First-principles data

| Compound | Space group | Case | Functional | Remark | Result |
|---|---|---|---|---|---|
| SrZnSb | P6_3/mmc, hexagonal | - | PBEsol+SOC | doubtful: it includes the strain energy of another functional's geometry | energy of formation -0.6 eV per atom |
| GdCuO2 | P6_3/mmc, hexagonal | under biaxial strain of -1% in the (0001) plane | MACE-MPA-0 (machine-learned potential) | - | volume 16 Å³ per atom |
| ordered ZnS0.2Se0.8 | R3m, rhombohedral | under biaxial strain of -1.2% in the (11-20) plane | Stillinger-Weber (force field) | - | energy relative to the unstrained cell 2.375 meV/atom; mean in-plane stress, positive in tension -1.440 GPa |
| RbNbS2 | P-6m2, hexagonal | - | MACE-MPA-0+D3(BJ) (machine-learned potential) | - | bulk modulus 91 GPa |
| Ta2Co3Cu | R-3m, rhombohedral | +2.25% [0001]/[1-100] shear strain | DFT-r2SCAN | without LO-TO splitting | top optical phonon 396 cm⁻¹ |
| CoNiAl5 | Cm, monoclinic | - | HISS+SOC | - | density of states within about 0.2 eV of the Fermi level 0.289 states/eV per atom |
| LiCdPTe4 | I-4, tetragonal | ε_[110] = -1.6%, uniaxial | DFT (LDA) | - | energy relative to the unstrained cell 0.351 meV/atom; uniaxial stress, positive in tension -0.222 GPa |
| B3 beryllium sulphide | - | -1.5% equibiaxial strain in (111), other strain components zero | DFT-HSE06 | - | calculated smallest direct gap 6.713 eV |
| Hf3NbAl2C2 | P3m1, trigonal | - | DFT-PBEsol | - | energy of formation -0.7 eV per atom |
| ordered Mg0.625Hg0.375S | P3m1, trigonal | - | AM05 | - | mean electron mass 0.16 electron masses |
| YHI2 | P63/mmc | - | HSE06+D3(BJ) | - | calculated band gap 3.5 eV |
| Cu3Al | I4/mmm, tetragonal | - | HSE12 | - | lowest optical phonon at the zone centre (negative if imaginary) 140.3 cm⁻¹ |